Simulation summary

According to PBEsol+DMFT, clinopyroxene FeCaGe₂O₆(001) surface (slab thickness = 5.2 Å) has a calculated band gap of 2.27 eV. According to r2SCAN meta-GGA, cubic SnNiCoZr(110) surface (F4̄3m) (slab thickness = 8.8 Å) has a calculated band gap of 0.00 eV. At the r2SCAN meta-GGA level, rhombohedral CsHSe(112̄0) surface (R3m) (slab thickness = 16.8 Å) shows a calculated band gap of 3.13 eV. At the DFT (PBEsol) level, the (001) surface of PtCu2 (I41/amd) (22.3 Å film) shows a calculated band gap of 0.00 eV. According to r2SCAN+rVV10, monoclinic IrLaO₄ (P2₁/c) has a calculated band gap of 0.00 eV. At the HSE06 hybrid DFT level, tetragonal RhFe₂Zr₃ (P4/mmm) shows a calculated band gap of 0.00 eV. According to DFT-LDA, an isolated sheet of Mo₂Te₃Se has a calculated band gap of 1.20 eV. According to HISS, orthorhombic Ag₂SiSeTe₂(010) surface (Cmc2₁) (slab thickness = 3.7 Å) has a calculated band gap of 2.63 eV. According to HSE06 hybrid DFT, a (110)-oriented slab of Zn₂ZrY (around 7 Å in thickness, indices relative to the ordered structure's axes) has a calculated band gap of 0.00 eV. At the DFT (PBEsol) level, In6Ga2As4SbP3 (Fmm2) shows a calculated band gap of 0.00 eV. According to HISS+SOC, orthorhombic CdCa₂Sb₂(010) surface (Pnma) (slab thickness = 4.6 Å) has a calculated band gap of 1.32 eV. According to HSE12s, tetragonal Al₄Cu₂Ir₂Ru(100) surface (I4̄m2) (slab thickness = 6.1 Å) has a calculated band gap of 0.00 eV. At the r2SCAN+SOC level, the (110) surface of Au8Ge (I4/mmm) (12.3 Å film) shows a calculated band gap of 0.00 eV. At the DFT (PBEsol) level, rhombohedral IrAgTe₂ (R3̄m) shows a calculated band gap of 0.16 eV. According to HSE03, tetragonal YSrSe₂F(100) surface (P4/nmm) (slab thickness = 8.1 Å) has a calculated band gap of 1.42 eV. At the HISS+SOC level, cubic SnSrF₆(001) surface (Fm3̄m) (slab thickness = 4.4 Å) shows a calculated band gap of 8.82 eV.